Formula; Symmetry; System; Method; Remark; Result
wurtzite GaN; P63mc; Al on Ga's site next to a vacancy of Ga, net spin 2 μB at charge -1 and 1 μB at charge -2; r2SCAN; -; "mass-weighted displacement ΔQ between the charge states (-1/-2) 1.35 amu^½ Å; largest displacement of an atom between the charge states (-1/-2) 0.08 Å"
o-HfO2; Pca21; C replacing O, at the O site with 4 Hf neighbors (average distance 2.18 Å), spin moment 1 μB in the +5 charge state and 0 μB in the +4 charge state; HISS; "it has rearranged away from the named sites; one charge is never the lowest (negative U); an unsure charge correction; a lower structure may be missing"; "mass-weighted displacement ΔQ between the charge states (+5/+4) 2.53 amu^½ Å; largest displacement of an atom between the charge states (+5/+4) 0.21 Å"